Calculated properties

compound & symmetry & system & functional & remark & result \\
\hline
SnPb$_{2}$S$_{2}$Se & P1, triclinic & - & TM & - & theoretical gap between filled and empty levels 0.134 eV \\
PdHf$_{6}$As$_{2}$ & P31m, trigonal & Va$_\text{As}^{0}$, relative to the pure elements, supercell of 27 atoms & PET-MAD-S 1.6 (machine-learned potential) & - & formation energy 4.46 eV \\
Ca2NF & Fd-3m & (001) surface, 12.3 Å film & HSE06 hybrid DFT & - & ionization energy 3.39 eV \\
La4Co2Zn2Cd & P2/m & - & r2SCAN meta-GGA & - & formation energy -0.19 eV/atom \\
Cs2PbCl6 & P-3m1 & (10-10) surface, 6.3 Å film & r2SCAN meta-GGA & - & surface energy 0.13 J/m2 \\
In$_{2}$Sc$_{2}$S & R-3m, rhombohedral & - & HSE06 hybrid DFT & - & density of states within about 0.2 eV of the Fermi level 0.496 states/eV per atom \\
HfTlS$_{2}$F & P2$_{1}$/m, monoclinic & - & SevenNet-l3i5 (machine-learned potential) & - & formation energy -1.79 eV/atom \\
CrSc$_{2}$H$_{6}$ & Fm-3m, cubic & - & DFT (PBEsol) & - & volume 7.6 Å³/atom \\
ordered GeS$_{0.125}$Se$_{0.875}$ & Cm, monoclinic & Sb$_\text{Se}$ (site 1 of 5), 1 of 14 replaced & HSE06 hybrid DFT & doubtful: it includes the strain energy of another functional's geometry & substitution energy 1.80 eV \\
In$_{4}$Pd$_{4}$Mg$_{5}$ & P-1, triclinic & Mg$_\text{In}^{0}$, relative to the pure elements, supercell of 26 atoms & MS-B86bl & doubtful: it includes the strain energy of another functional's geometry & formation energy -0.33 eV \\
BiYMg$_{2}$O$_{6}$ & R3, rhombohedral & Sn$_\text{Bi}$, 1 of 4 replaced & DFT (PBEsol) & - & substitution energy -0.56 eV \\
ZrS$_{2}$ & Fd-3m, cubic & (001) facet, film thickness 12.9 Å & DFT-LDA & - & electron affinity 5.62 eV \\
Al$_{2}$GaIn$_{3}$As$_{5}$P & Cm, monoclinic & - & DFT-LDA & doubtful: it includes the strain energy of another functional's geometry & energy of mixing from In3GaAl2As6 and In3GaAl2P6 in the Cm structure -0.211 meV/atom \\
GeS$_{2}$ & Fdd2, orthorhombic & Fe$_\text{Ge}$ (site 1 of 2), 1 of 12 replaced & r2SCAN meta-GGA & doubtful: it relaxed to a cell whose proportions differ from the given one's by over 8% & substitution energy 1.25 eV \\
Hf3MnN & Cmcm & (110) surface, 9.3 Å film & HSE06 hybrid DFT & - & net magnetic moment 0.59 μB/atom \\
BaCaC2O6 & P21/m & - & r2SCAN+D3(BJ)-ATM & doubtful: it includes the strain energy of another functional's geometry & formation energy -2.49 eV/atom \\
Co$_{3}$C$_{2}$Se$_{2}$O$_{10}$ & C2/m, monoclinic & Va$_\text{Co}^{0}$ (site 2 of 2), relative to the pure elements, supercell of 34 atoms & r2SCAN+rVV10 & - & formation energy 3.75 eV \\
Ba8LaYO10 & P4 & - & SOGGA & doubtful: it includes the strain energy of another functional's geometry & formation energy -2.67 eV/atom \\
CuCo$_{3}$S$_{8}$ & R-3, rhombohedral & Mn$_\text{Co}$, 1 of 6 replaced & DFT (PBEsol) & - & lattice constant a 7.720 Å; lattice constant c 9.445 Å; mean distance from the doped site to its 6 nearest neighbours 2.231 Å; change in volume per atom -0.373 % \\
Ga$_{2}$Sc$_{5}$YN$_{8}$ & Cm, monoclinic & Va$_\text{Ga}^{0}$ (5-fold site), relative to the pure elements, supercell of 48 atoms & DFT-LDA & doubtful: it includes the strain energy of another functional's geometry & formation energy 5.02 eV \\
HgAsP & R3m & - & MACE-MPA-0+D3(BJ) (machine-learned potential) & - & elastic constant C44 4.28 GPa; Poisson's ratio (Hill average) 0.300 \\
Mo12IrNiAl2 & Pmm2 & neutral Al vacancy (site 1 of 2), 32-atom cell, from the pure elements & SevenNet-l3i5 (machine-learned potential) & - & formation energy 3.38 eV \\
Sc$_{2}$GeSb$_{2}$Te$_{7}$ & P-3m1, trigonal & Sb$_\text{Sc}^{0}$, relative to the pure elements, supercell of 36 atoms & r2SCAN meta-GGA & doubtful: it includes the strain energy of another functional's geometry & formation energy 2.93 eV \\
Ga$_{3}$Cu$_{3}$Pd & P6$_{3}$/m, hexagonal & - & DFT (PBEsol) & - & volume 13.4 Å³/atom \\